niggliite (PtSn), -1.5% biaxial strain parallel to (0001) by HISS (remark: without LO-TO splitting) => highest Γ-point phonon frequency 195 cm-1
CrSeTe [P3m1] by vdW-DF-cx => density of states N(E) averaged over approximately EF ± 0.2 eV 0.549 states/eV per atom, average Fermi velocity 4.303 10⁵ m/s, spin polarization near the Fermi level 50.88 %, highest spin moment of any atom 2.894 μ_B
CdTaN₂ [P4/mmm] by PET-OMat-S (machine-learned potential) => Voigt–Reuss–Hill shear modulus 102.1 GPa, Young's modulus (Voigt–Reuss–Hill average) 267.6 GPa, stiffness matrix element C11 363.7 GPa, stiffness matrix element C12 166.1 GPa, stiffness matrix element C13 161.2 GPa, stiffness matrix element C33 416.8 GPa
CaRhSi₃ [I4mm], in the CaRhGe₃ lattice by DFT (PBEsol) => density of states N(E) averaged over approximately EF ± 0.2 eV 0.391 states/eV per atom, orientationally averaged unscreened plasma frequency 4.245 eV, free-carrier plasma energy in the ab plane 4.046 eV, intraband plasma frequency ωp (E ∥ c) 4.617 eV, ρ0λ averaged over transport directions 17.02 10⁻¹⁶ Ω m², in-plane ρ0 × λ (⊥ c) 18.90 10⁻¹⁶ Ω m²
TiRh₂Al₃ [Pm] by r2SCAN meta-GGA => resistivity ρ at 300 K 47.3 μΩ-cm
LiLuAg [P-62m] by vdW-DF-cx (remark: doubtful: it includes the strain energy of another functional's geometry) => ΔEf -0.14 eV/atom
WPtMo₂S₈ [P-6m2] by HSE06+D3(BJ) => density of states N(E) averaged over approximately EF ± 0.4 eV 0.170 states/eV per atom
Ta₄WMo [P4/mmm] by PBEsol+DMFT => calculated bandgap energy 0.00 eV
CdSnCl6 [R-3] by r2SCAN meta-GGA (remark: without LO-TO splitting) => highest Γ-point phonon frequency 313 cm-1
Cu₂CdSiSeTe₃ [Cm], uniaxial strain ε = -2% along [100] by PET-MAD-S 1.6 (machine-learned potential) => lowest zone-center optical phonon frequency (negative if imaginary) 44.22 cm-1
Nb₄Au [Fmmm] by AM05 => density of states N(E) averaged over approximately EF ± 0.4 eV 0.942 states/eV per atom
IrSnSe4 [P-1] by HISS => density of states N(E) averaged over approximately EF ± 0.4 eV 0.433 states/eV per atom